Calculations on Hf2TiVN4 [P4mm] (-1.2% uniaxial strain along [100]) with DFT (PBEsol) yield a near-Fermi-level density of states (DOS, window half-width ≈ 0.2 eV) of 0.491 states/eV per atom, an E<sub>strained</sub> − E<sub>unstrained</sub> of 2.159 meV per atom and an axial stress under uniaxial loading (tensile positive) of -5.176 GPa.

With DFT (PBE), we obtain for Au2In2SnSb [Pmm2] a ΔH<sub>f</sub> of -0.12 eV per atom.

With r2SCAN meta-GGA, we obtain for orthorhombic Nb<sub>3</sub>MoRu<sub>4</sub> [Pmmm] a longest Mo–neighbour distance in the first coordination sphere of 3.004 Å.

With PBE+U, we obtain for Sr3Nb2CrO9 [P-3m1] a ΔH<sub>f</sub> of -3.12 eV per atom.

With DFT-LDA, we obtain for monoclinic HfTi<sub>2</sub>TaN<sub>4</sub> [P2/m] a near-Fermi-level density of states (DOS, window half-width ≈ 0.2 eV) of 0.432 states/eV per atom.

With DFT (PBE), we obtain for monoclinic ScAlGa<sub>2</sub>N<sub>4</sub> [Pm] a bulk modulus of 164 GPa.

Calculations on tetragonal Sc<sub>2</sub>V<sub>2</sub>IrCu [P4/mmm] with SevenNet-l3i5 (machine-learned potential) yield a softest optical mode frequency at q = 0 (negative if unstable) of 67.42 cm^-1.

Calculations on monoclinic InGa<sub>2</sub>As<sub>3</sub> [Cm] with r2SCAN meta-GGA yield a density of 5.380 g/cm^3 and a mean distance to the closest neighbouring atom of 2.480 Å.

With PBE+D3(BJ), we obtain for WNb3S8 [P-6m2] (remark: doubtful) a near-Fermi-level density of states (DOS, window half-width ≈ 0.4 eV) of 0.515 states/eV per atom.

With DFT (PBEsol), we obtain for Pb2SnRuO6 [P4/mmm] (at 9 GPa) a near-Fermi-level density of states (DOS, window half-width ≈ 0.2 eV) of 0.344 states/eV per atom and a spin polarization around the Fermi energy of 12.91 %.

With r2SCAN meta-GGA, we obtain for tetragonal Pt<sub>6</sub>GaBi [P4/mmm] an a of 4.040 Å, a unit-cell parameter c of 8.004 Å, a density of 18.42 g/cm^3 and a mean distance to the closest neighbouring atom of 2.769 Å.

Calculations on TiCoCu2 [Pmmm] with MACE-MPA-0 (machine-learned potential) (remark: without LO-TO splitting) yield a highest-frequency Γ mode without LO–TO splitting of 250 cm^-1.